Calculated properties

According to LAK on r2SCAN geometries, a Zn atom (bonded to 4 O; 2.81 Å from the defect) at interstitial H (charge +1; as a hydroxyl; nearest metals Zn at 2.4 Å, Zn at 2.5 Å, Zn at 2.6 Å, Zn at 2.8 Å and Zn at 2.8 Å) in Ga-Zn-O in the amorphous phase (Ga:Zn at. ratio 1:5) (remark: such values missed their lab check; a learned potential made the glass) has a ⁶⁷Zn quadrupole coupling constant (C_Q) of 11.7 MHz.